Simulation summary

[DFT-r2SCAN] NaSn2As2 (R-3m, rhombohedral): density = 5.25 g/cm³, cohesive energy = 2.96 eV/atom, states at Fermi level = 0.305 per eV per atom
[rev-vdW-DF2] TiMoSe (P4/nmm, tetragonal): density = 7.06 g/cm³, energy above competing phases = 74 meV/atom, states at Fermi level = 0.44 per eV per atom
[DFT-r2SCAN] Ni6SnSb (Pmmn, orthorhombic): density = 9.81 g/cm³, energy above competing phases = 22 meV/atom, cohesive energy = 4.32 eV/atom, states at Fermi level = 0.57 per eV per atom
[DFT-r2SCAN] ScHf3N5 (Cm, monoclinic): density = 9.37 g/cm³, energy above competing phases = 43 meV/atom, cohesive energy = 7.17 eV/atom
[DFT-r2SCAN] LiBaAs (P-6m2, hexagonal): density = 4.46 g/cm³, energy above competing phases = 44 meV/atom, cohesive energy = 3.30 eV/atom
[DFT-r2SCAN] CdGa2GeAs4 (I-42m, tetragonal): density = 5.41 g/cm³, energy above competing phases = 12 meV/atom, cohesive energy = 3.05 eV/atom
[DFT-r2SCAN] Ac3AlO6 (Cmc21): density = 7.81 g/cm³, energy above competing phases = 25 meV/atom, cohesive energy = 6.69 eV/atom
[DFT-r2SCAN] delafossite PrCuO2: density = 5.57 g/cm³, energy above competing phases = 36 meV/atom